[LDA + Kubo-Greenwood on PBEsol geometries] AlSc (space group No. 221), antisite disorder, long-range order 0.75, with 1 for full order and 0 for random, initialized ferromagnetically, frozen ions, averaged over crystal directions (remark: not checked against measurements; relaxed without spin): spin-up residual resistivity (spin parallel to the initial moments) = 310 uOhm cm, spin-down residual resistivity (spin antiparallel to the initial moments) = 310 uOhm cm
[r2SCAN+rVV10//rev-vdW-DF2] reaction Ni(CH3N(CH3)CH2C(CH3)O)(dmap)* → Ni(dmap)* + CH3N(CH3)CH2C(CH3)O* on Al-terminated Ni2Al3(10-11), dmap: 1-dimethylamino-2-propoxide (remark: the same calculation in rev-vdW-DF2 missed its lab check; a bond is so stretched that an adsorbate may be little more than its pieces): activation energy from the adsorbed reactant = 0.97 eV
[HSE06-D3(BJ)] SiO₂(101) (α-cristobalite, 4.9 single silanols/nm²), band of the Si-O stretch of OH bonded to Hf and Si (one mode per cell) at the reacting site before the step O-HfBr3* + H2S → O-HfBr2(SH)* + HBr (earlier: HfBr4 binds at O-H and loses Br as HBr), lateral cell size 1.6 nm²: bond length averaged over the stretching bonds = 1.674 angstrom
[r²SCAN] zirconium mononitride (ZrN) (space group No. 225), [111] tensile test at a constant confining pressure of 8 GPa, other stresses relaxed, stress and strain measured from the hydrostatically compressed state: transverse strain perpendicular to the loading direction and to [11̄0] at 15% tensile strain = -3.5 %, transverse strain perpendicular to the loading direction and to [11̄0] at 17.5% tensile strain = -3.8 %, transverse strain perpendicular to the loading direction and to [11̄0] at 20% tensile strain = -4.1 %